First-principles data

When the Cu_Ru-O_i pair in elemental ruthenium (Ru) (P6$_3$/mmc, hexagonal) (supercell of 96 sites, d$_{pair}$ = 1.80 Å, no host neighbors in common, CN(O–Ru) = 3) is calculated with RPBE on rescaled r2SCAN geometries (remark: not checked against measurements; the interaction reaches far, so further shells and periodic images may matter), the binding energy E$_b$ (positive values indicate an attractive interaction) is 0.445 eV.
When the defect complex of Ga_Si with off-centre O_Ni in nickel monosilicide (NiSi) (Pnma, orthorhombic) (MnP prototype, 96-site cell, pair distance d = 2.95 Å vs 2.26 Å between their ideal sites, no host neighbors in common, O 3-fold coordinated by Si) is calculated with RPBE on rescaled r2SCAN geometries (remark: not checked against measurements; may include binding to the vacancy beside O), the binding energy E$_b$ (positive values indicate an attractive interaction) is 0.212 eV.